## BaCuAgSnGe [Imm2, No. 44]
r2SCAN results
lowest Γ-point phonon frequency excluding acoustic modes (imaginary reported as negative): 26.29 cm^-1

## TiHfTaGe6 [P2, No. 3]
PBEsol results
lowest Γ-point phonon frequency excluding acoustic modes (imaginary reported as negative): 81.67 cm^-1

## Ba2CaS3 [Immm, No. 71]
PBEsol results
lowest Γ-point phonon frequency excluding acoustic modes (imaginary reported as negative): 69.89 cm^-1
direction-averaged optical dielectric constant: 5.112
zero-frequency electronic refractive index (directional average): 2.261

## Ni3SnN [Pm-3m, No. 221], ε_biax = +3% in the (111) plane
HISS results
lowest Γ-point phonon frequency excluding acoustic modes (imaginary reported as negative): 55.28 cm^-1

## BaAgZn2Ga [Imm2, No. 44], at p = 4 GPa
PET-OMAD-S (machine-learned potential) results
lowest Γ-point phonon frequency excluding acoustic modes (imaginary reported as negative): 48.15 cm^-1

## Pb2Sn2Se2TeS [Cm, No. 8]
HSE06 results
lowest Γ-point phonon frequency excluding acoustic modes (imaginary reported as negative): 24.76 cm^-1

## Ag3Ga [Pm-3m]
PBEsol+SOC results
lowest Γ-point phonon frequency excluding acoustic modes (imaginary reported as negative): 92.15 cm^-1

## MgSc2Pd3 [P4/mmm, No. 123], +3.6% [110] uniaxial strain, lateral dimensions fixed
HSE06 results
lowest Γ-point phonon frequency excluding acoustic modes (imaginary reported as negative): 70.89 cm^-1

## Ga7NP6 [I-4m2, No. 119]
GFN1-xTB (tight binding) results
lowest Γ-point phonon frequency excluding acoustic modes (imaginary reported as negative): 53.89 cm^-1

## In3GaAs3Sb [Pmm2, No. 25], in the In3GaP3Sb lattice
HSE06 results
lowest Γ-point phonon frequency excluding acoustic modes (imaginary reported as negative): 32.79 cm^-1

## CaYIrRh3 [R3m, No. 160], +3.6% shear, axes [0001] and [1-100]
PBEsol results
lowest Γ-point phonon frequency excluding acoustic modes (imaginary reported as negative): 84.85 cm^-1

## ScV3N4 [Cmmm]
PET-OMat-S (machine-learned potential) results
lowest Γ-point phonon frequency excluding acoustic modes (imaginary reported as negative): -172.6 cm^-1

## V3Fe [Pm-3n, No. 223], (001) plane strained biaxially by -2.25%, remaining dimensions unchanged
HSE06 results
lowest Γ-point phonon frequency excluding acoustic modes (imaginary reported as negative): 182.6 cm^-1

## Mg2Rh3In [Cmmm], -0.75% uniaxial strain along [100]
HSE06 results
lowest Γ-point phonon frequency excluding acoustic modes (imaginary reported as negative): 92.47 cm^-1

## L12 Pt3Ag [Pm-3m, No. 221], ε_biax = +2.4% in the (001) plane
HSE06 results
lowest Γ-point phonon frequency excluding acoustic modes (imaginary reported as negative): 106.6 cm^-1

## Nb6AlBi [Pm-3, No. 200], in the Nb6InBi lattice
r2SCAN results
lowest Γ-point phonon frequency excluding acoustic modes (imaginary reported as negative): 87.19 cm^-1

## NbPd4 [I4/m, No. 87], ε_biax = -1.5% in the (001) plane
r2SCAN results
lowest Γ-point phonon frequency excluding acoustic modes (imaginary reported as negative): 134.3 cm^-1

## Zn6S2TeSe3 [P1, No. 1]
r2SCAN results
lowest Γ-point phonon frequency excluding acoustic modes (imaginary reported as negative): 57.04 cm^-1
direction-averaged optical dielectric constant: 6.372
zero-frequency electronic refractive index (directional average): 2.524

## monoclinic gallium oxide, uniaxial [010] strain of +2%
PBEsol results
lowest Γ-point phonon frequency excluding acoustic modes (imaginary reported as negative): 104.9 cm^-1
mean κ_lat (T = 300 K): 13.86 W m-1 K-1
average κ_L at 300 K (isotopically pure): 13.97 W m-1 K-1
experiment: unstrained Ga2O3 (β, C2/m): thermal conductivity = 21 W/(m K)

## BSiPN4 [R3, No. 146]
optPBE-vdW results
lowest Γ-point phonon frequency excluding acoustic modes (imaginary reported as negative): 185.5 cm^-1

## MgCa2S3 [Immm, No. 71]
MACE-MPA-0 (machine-learned potential) results
lowest Γ-point phonon frequency excluding acoustic modes (imaginary reported as negative): 17.96 cm^-1

## CuLu3Sb2Te2 [P-4m2, No. 115]
PET-OMAD-S (machine-learned potential) results
lowest Γ-point phonon frequency excluding acoustic modes (imaginary reported as negative): -37.63 cm^-1

## In3Al2P2Sb3 [R3m, No. 160], in the In3Ga2P2Sb3 lattice
PBEsol results
lowest Γ-point phonon frequency excluding acoustic modes (imaginary reported as negative): 26.71 cm^-1

## cadmium diarsenide [I4_122, No. 98], +1.6% [001] uniaxial strain, lateral dimensions fixed
PBEsol results
lowest Γ-point phonon frequency excluding acoustic modes (imaginary reported as negative): 48.55 cm^-1

## Sr2STe [P4/mmm, No. 123], in the Ba2STe lattice
r2SCAN results
lowest Γ-point phonon frequency excluding acoustic modes (imaginary reported as negative): -57.43 cm^-1

## zinc selenide [P3m1, No. 156]
PBEsol results
lowest Γ-point phonon frequency excluding acoustic modes (imaginary reported as negative): 25.28 cm^-1
mean κ_lat (T = 300 K): 13.48 W m-1 K-1
phonon thermal conductivity perpendicular to the c-axis at 300 K: 13.92 W m-1 K-1
c-axis κ_lat at 300 K: 12.61 W m-1 K-1
average κ_L at 300 K (isotopically pure): 14.00 W m-1 K-1
experiment: ZnSe (F-43m): thermal conductivity = 18 W/(m K) (polycrystal, CVD), thermal conductivity = 0.19 W/(cm K) (298 K)

## Hf5S3Se5Te2 [P3m1, No. 156]
rVV10 results
lowest Γ-point phonon frequency excluding acoustic modes (imaginary reported as negative): 12.15 cm^-1

## Ba3Mg2Cu2As4 [P-3m1, No. 164]
PET-OMat-S (machine-learned potential) results
lowest Γ-point phonon frequency excluding acoustic modes (imaginary reported as negative): 44.72 cm^-1
mean κ_lat (T = 300 K): 2.261 W m-1 K-1
phonon thermal conductivity perpendicular to the c-axis at 300 K: 2.312 W m-1 K-1
c-axis κ_lat at 300 K: 2.158 W m-1 K-1
average κ_L at 300 K (isotopically pure): 2.281 W m-1 K-1

## CaAl2O4 [P21/m], +1.6% biaxial strain in the (001) plane, other dimensions held
PBEsol results
lowest Γ-point phonon frequency excluding acoustic modes (imaginary reported as negative): 136.1 cm^-1

## SrNiF6 [R-3m, No. 166], (11-20) plane strained biaxially by -4.5%, remaining dimensions unchanged
r2SCAN results
lowest Γ-point phonon frequency excluding acoustic modes (imaginary reported as negative): -84.66 cm^-1
direction-averaged optical dielectric constant: 3.211
zero-frequency electronic refractive index (directional average): 1.792

## Zr6Ga2Al [P-62m, No. 189]
PET-OMAD-S (machine-learned potential) results
lowest Γ-point phonon frequency excluding acoustic modes (imaginary reported as negative): 71.76 cm^-1

## HP-bismuth oxide [P31c, No. 159], ε_biax = +1.6% in the (10-10) plane
r2SCAN results
lowest Γ-point phonon frequency excluding acoustic modes (imaginary reported as negative): -29.58 cm^-1
direction-averaged optical dielectric constant: 6.188
zero-frequency electronic refractive index (directional average): 2.488
experiment: unstrained Bi2O3 (P21/c): refractive index = 2.45 (at 589 nm)